Calculated properties

Sc substituting for Ru at the unstable stacking fault for 1/3[-12-10] slip on (10-10) in Ru (space group P63/mmc) was studied in RPBE on r2SCAN geometries (remark: not checked against measurements; the reference site may not be converged), where its E_seg at the site nearest the fault plane, negative for binding equals -0.825 eV. Antimony occupying the silicon site at a fault with the (4,1) stacking sequence on the (0001) plane of C1 Si1 (space group P63mc) (4H polytype, Zhdanov notation read towards the Si face, charge state +1) was studied in r2SCAN (VASP) (remark: not checked against measurements; uncertain by about 0.005 eV from the potential step across the fault), where its segregation energy (on the site nearest the fault plane, negative if bound, from the bulk's hexagonal site, from the side of the polar fault on which the guest's energy is lower) equals 0.124 eV and its segregation energy (on the lowest site near the fault, negative if bound, from the bulk's hexagonal site, from the side of the polar fault on which the guest's energy is lower) equals 0.021 eV.